DFT results

crystal & space group & case & method & remark & result \\
\hline
gas-phase dissociation GaMe3(C2H4) → GaMe2(C2H4) + CH3 & - & - & ωB97M-V//ωB97X-D3(BJ) & not checked against measurements & bond dissociation energy at 0 K 2.76 eV \\
the gas-phase ion-pair formation e⁻ + HfMe3 → HfMe2⁺ + CH3⁻ + e⁻ & - & - & PBE0-D3(BJ)//ωB97X-D3(BJ) & not checked against measurements & thermochemical reaction threshold ΔE(0 K) 9.47 eV \\
amorphous SiO2 with 4.1 OH per nm² & - & Cl atom (bonded to In; accepting an H bond from O) of intact adsorbed InCl3, coverage 0.69 per nm² & HSE06 ΔSCF on r2SCAN+rVV10 geometries & not checked against measurements; one small patch, and a learned potential made the glass; the surface is metastable, as it has a lower form & ΔBE(Cl 2p3/2) vs. Cl bonded to In in InCl₃(g) -0.96 eV \\
gas-phase HfF₄⁺ production via e⁻ + HfF₄(C₂H₄) → HfF₄⁺ + C₂H₄ + 2e⁻ & - & - & PBE0-D3(BJ)//ωB97X-D3(BJ) & not checked against measurements & thermochemical reaction threshold ΔE(0 K) 14.20 eV \\
low-density a-InGaZnO₄ (ρ = 4.75 g/cm³) & - & Ga atom (bonded to 4 O; 3.42 Å from the defect) at an O vacancy (charge 0; the missing O was bonded to 2 In and 1 Ga; nearest metals Ga at 1.9 Å, In at 1.9 Å, In at 2.4 Å, Zn at 3.3 Å and Zn at 3.4 Å) & DFT-r2SCAN & not checked against measurements; a learned potential made the glass; the structure isn't a minimum in HSE06; with the core hole its sign may differ & ΔEB(Ga 1s, initial state) with respect to the pristine-film Ga average 0.23 eV; Ga 1s binding energy shift in the initial-state approximation, relative to the same atom without the defect 0.32 eV \\
cubic BP & - & tungsten atom occupying a boron lattice site (WB), 1 × 10^20 defects per cm^3, each with charge +1 and 2 unpaired electrons, no phonon scattering by free carriers & r2SCAN + T-matrix and Boltzmann transport & this method missed its lab check on dopants that give free carriers; leaves out scattering by the defect's spin or reorientation & average inverse relaxation time for phonon-defect scattering at 1.5 THz (force-constant change ΔK only) 0.14 ns⁻¹; average inverse relaxation time for phonon-defect scattering at 2 THz (force-constant change ΔK only) 0.45 ns⁻¹; average inverse relaxation time for phonon-defect scattering at 3 THz (force-constant change ΔK only) 2.6 ns⁻¹; average inverse relaxation time for phonon-defect scattering at 4 THz (force-constant change ΔK only) 9.9 ns⁻¹; average inverse relaxation time for phonon-defect scattering at 6 THz (force-constant change ΔK only) 220 ns⁻¹; average inverse relaxation time for phonon-defect scattering at 8 THz (force-constant change ΔK only) 190 ns⁻¹ \\
polar orthorhombic Hf₀.₅Zr₀.₅O₂ (space group 29) with cation-site La at 6.25% and compensating O vacancies on 1.56% of the O sublattice & - & stress-free cell, one SQS of composition Hf₁₅Zr₁₅La₂O₆₃, uniform +P to -P reversal, polar ↔ spacer layers & r2SCAN+rVV10 & this method missed its lab check; real films switch at far lower fields & forward-switching intrinsic Ec, from the steepest gradient of the energy–polarization path 11.0 MV/cm; ideal coercive field from the steepest point of the switching energy profile, backward 5.1 MV/cm \\
bare (2×1) surface of three epitaxial Ge layers on Si(001) & - & reaction AsH3(g) → AsH2* + H* (dissociative adsorption) at the two atoms of one dimer (bare Ge and bare Ge), 2.36 nm² supercell & transition-state theory on HSE06-D3(BJ)//r2SCAN+rVV10 & r2SCAN+rVV10 missed its lab check on barriers & base-10 logarithm of the per-site rate (s⁻¹, per free site) of barrier crossing from the gas at 1 Torr and 400 °C 2.9; base-10 logarithm of the per-site rate (s⁻¹, per free site) of barrier crossing from the gas at 1 Torr and 600 °C 2.9; base-10 logarithm of the per-site rate (s⁻¹, per free site) of barrier crossing from the gas at 1 Torr and 800 °C 2.9; base-10 logarithm of the per-site rate (s⁻¹, per free site) of barrier crossing from the gas at 1 Torr and 1000 °C 2.9; log10 of the rate constant in s⁻¹ from the adsorbed state at 400 °C 6.2; log10 of the rate constant in s⁻¹ from the adsorbed state at 600 °C 7.6 \\
a free-standing (110) film of 8 cation layers cut from monoclinic (P21/c) ZrO2 & - & with 5 H2O taken up on each face per 39 Å² cell & r2SCAN+rVV10 & not checked against measurements & average bond length in cation layer 1 from the surface (averaged over both surfaces) 2.138 Å; average bond length in cation layer 2 from the surface (averaged over both surfaces) 2.143 Å; average bond length in cation layer 3 from the surface (averaged over both surfaces) 2.145 Å; average bond length in cation layer 4 from the surface (averaged over both surfaces) 2.145 Å \\
wurtzite ZnO with Mg on 16.7% of the cation sites & - & stress-free, one quasi-random Zn40Mg8O48 cell, single domain & DFT-HSE06 & not checked against measurements & piezoelectric tensor element e33 1.23 C/m2; piezoelectric tensor element e31 -0.58 C/m2; piezoelectric tensor element e15 -0.43 C/m2; thin-film piezoelectric stress constant e31,f (clamped) -1.18 C/m2 \\
gaseous SnF4 & - & - & PBE0-D3(BJ) & - & R(Sn-F), central atom-ligand 1.878 Å; IAO atomic charge at the Sn centre 2.25 e; net atomic charge of the central tin atom by Bader partitioning 2.73 e \\
the gas-phase dissociation LaCl3(SMe2) → LaCl3 + Me2S & - & - & B2GP-PLYP-D3(BJ)//ωB97X-D3(BJ) & not checked against measurements & bond dissociation energy at 0 K 1.24 eV \\
the gas-phase reaction SiH2Br2 → SiHBr + HBr & - & - & rev-vdW-DF2//PBE0-D3(BJ) & not checked against measurements & ΔrH(298 K) 252.5 kJ mol⁻¹ \\
Σ65 (970)[001] symmetric tilt grain boundary in bcc W & - & - & DFT-r2SCAN & this method missed its lab check & interfacial energy of the grain boundary 2.039 J/m2; area-normalised excess volume 0.17 Å \\
RhSi(111) surface & Pnma & outer planes as cut: Si/Rh/Rh/Si at depths of 0.0/0.8/1.1/1.9 Å, axes: 5.6 × 3.1 × 6.4 Å & optB88-vdW//rev-vdW-DF2 & not checked against measurements; the surface reconstructs far from this termination & surface formation energy 2.1 J/m2 \\
2H-MoS₂ & P6₃/mmc & vacancy-nitrogen pair (VS–NS), 2H polytype, at the measured lattice, charge +1, atom: Mo with 1 N at 1.93 Å and 4 S at 2.37 Å, 1.9 Å from the defect & DFT-r2SCAN & - & ground-state Bader charge of Mo 1.39 e \\